Calculated properties

Formula	Case	Functional	Remark	Result
AlN (aluminum nitride)	Ta_Al, charge -1, spin 3/2, about Cs symmetry, nucleus: Al with 4 N at 1.82 to 1.90 Å, 3.21 Å from the atom with the most spin, mean of 2 alike	r2SCAN on HSE06 geometries	sensitive to the k-mesh	quadrupole coupling eQVzz/h of ²⁷Al -3.54 MHz; net spin on the atom (in its Voronoi cell) 0.023 electrons
theta-aluminum oxide	V_Al–N_O complex, charge 0, spin 1, on the Al site with 4 O at a mean 1.77 Å and the O site with 3 Al at a mean 1.83 Å, about Cs symmetry, nucleus: Al with 6 O at 1.89 to 1.98 Å, part of the defect, 3.75 Å from the atom with the most spin	DFT-HSE06	-	quadrupole coupling eQVzz/h of ²⁷Al 6.99 MHz; field-gradient asymmetry η 0.44; net spin on the atom (in its Voronoi cell) 0.000 electrons